Calculated properties

- monoclinic Ca1 P4 Y2 Zr1 (P2/m, #10), point defect Sc_Zr, substitution level 1/4: DFT-HSE06 density of states within about 0.4 eV of the Fermi level 0.148 states/eV per atom
- orthorhombic magnesium orthosilicate (Cmc2_1, #36), point defect B_Si, substitution level 1/6: DFT-PBEsol net spin moment of the cell 1 μB, largest spin moment on one atom 0.513 μB
- tetragonal Ca1 N2 Sn1 (I-42d, #122), point defect O_N, substitution level 1/16: DFT-PBEsol substitution energy -2.13 eV
- rhombohedral S2 Te5 Zn7 (R3m, #160), neutral point defect Te_Zn (site 7 of 7), vs. pure elements, 42 atoms/cell: PET-MAD-S 1.6 (machine-learned potential) defect formation energy 2.47 eV
- triclinic Cs1 Hg1 (P-1, #2): DFT-HSE06 volume 52.8 Å³ per atom
- tetragonal Ca2 N1 Sb1 Zn1 (P4/mmm, #123), neutral point defect V_Zn, vs. pure elements, 30 atoms/cell: DFT-PBEsol defect formation energy 0.85 eV
- orthorhombic tungsten diphosphide, (100) facet, 6.3 Å thin film: DFT-r2SCAN mean distance to the nearest neighbour 2.260 Å, distance between the film's outermost nuclei 5.222 Å, shortest distance between two atoms 2.163 Å
- cubic Mg1 Pd1 Zn1 Zr1 (F-43m, #216), neutral point defect V_Mg, 32 atoms/cell: DFT-r2SCAN mean outward shift of the defect site's first shell of neighbours -0.021 Å, largest shift of a host atom 0.056 Å
- orthorhombic Br1 Cl1 Co2 Te2 (Pmm2, #25), two-dimensional crystal, thickness of 2 layers: DFT-HSE06 (remark: doubtful) spin polarisation near the Fermi level 4.77 %
- Ag1 Pd8, slab model of the (100) surface, film thickness ~8 Å, {110}-oriented with respect to the parent cubic axes, Co in place of the outermost Pd: DFT (LDA) net moment 0.85 μB per atom
- rhombohedral Cu1 Pd1 (R-3m, #166): DFT-r2SCAN density of states within about 0.2 eV of the Fermi level 0.439 states/eV per atom, mean Fermi velocity 6.596 10⁵ m/s
- monoclinic La6 Ru2 Zn1 (C2/m, #12), (010) facet, 10.5 Å thin film: optB88-vdW work function 2.26 eV
- tetragonal La1 Pt2 Si1 Zn1 (P4/nmm, #129), neutral point defect C_i, 30 atoms/cell: DFT-PBEsol density of states within about 0.4 eV of the Fermi level 0.559 states/eV per atom
- hexagonal Al1 B6 Hf2 (P6/mmm, #191), (10-10) facet, 18.5 Å thin film: DFT-HSE06 work function 4.40 eV
- hexagonal Ga2 Se1 Te1 (P-6m2, #187), neutral point defect V_Ga (next to 1 Ga and 3 Se), vs. pure elements, 32 atoms/cell: DFT (LDA) (remark: doubtful: it includes the strain energy of another functional's geometry) defect formation energy 2.65 eV
- rhombohedral Ag3 Fr1 Rb2 Sb2 (R-3m, #166), neutral point defect Fr_Rb, 32 atoms/cell: DFT-r2SCAN mean outward shift of the defect site's first shell of neighbours 0.046 Å, largest shift of a host atom 0.120 Å
- rhombohedral Hf1 N2 Zn1 (R-3m, #166), (11-20) facet, 5.0 Å thin film: PET-OMAD-S (machine-learned potential) surface energy 1.56 J/m²
- Ti3IrCo2 (P4/mmm): DFT-PBEsol volume 13.3 Å³ per atom
- cubic Cu1 Ni5 Se8 (F-43m, #216), point defect Sn_Ni (4-fold site), doped with 5% tin: DFT (LDA) density of states within about 0.4 eV of the Fermi level 0.664 states/eV per atom
- tetragonal Pt4 Ru5 (I4/mmm, #139): DFT-PBEsol bulk modulus 317 GPa
- orthorhombic Be3 Ge1 Li6 Si2 (Imm2, #44): DFT-r2SCAN longitudinal speed of sound in a polycrystal 8.064 km/s, transverse speed of sound in a polycrystal 5.243 km/s, elastic Debye temperature 747.0 K
- rhombohedral Ba1 Ga2 Ir1 (R-3m, #166), (11-20) facet, 6.4 Å thin film: HSE12 density of states within about 0.2 eV of the Fermi level 0.534 states/eV per atom
- tetragonal Ag1 C2 K1 (P4/mmm, #123), (110) facet, 14.9 Å thin film: PET-OMat-S (machine-learned potential) surface energy 0.11 J/m²
- monoclinic Au1 In6 Pd5 (P2/m, #10): DFT-HSE06 (remark: doubtful: it includes the strain energy of another functional's geometry) energy of formation -0.62 eV per atom
- WMo3 (Pm-3n), neutral Mo vacancy, 32-atom cell: r2SCAN+SOC density of states within about 0.4 eV of the Fermi level 0.612 states/eV per atom
- rhombohedral Au1 Bi2 Pd3 Sb6 (R-3, #148): DFT-PBEsol density of states within about 0.4 eV of the Fermi level 0.410 states/eV per atom
- NbWMoSe6 (Cm): OFR2 calculated band gap 0.00 eV
- orthorhombic gallium(III) selenide, neutral point defect V_Se (3-fold site), Se-rich limit, 45-atom supercell: DFT-r2SCAN defect formation energy 3.16 eV
- RhPtCu4 (P4/mmm): DFT-PBEsol density of states within about 0.2 eV of the Fermi level 0.764 states/eV per atom
- cubic Bi5 S8 (F-43m, #216), neutral point defect V_S (4-fold site), Bi-rich limit, 26-atom supercell: DFT-HSE06 (remark: doubtful: it includes the strain energy of another functional's geometry) defect formation energy -1.35 eV
- Al3Sb2As (Cmcm): DFT (LDA) density of states within about 0.4 eV of the Fermi level 0.334 states/eV per atom
- monoclinic Se3 Te3 Ti1 Zr2 (Cm, #8), point defect Br_Se (next to 3 Zr), substitution level 1/9: r2SCAN+D3(BJ) substitution energy -0.24 eV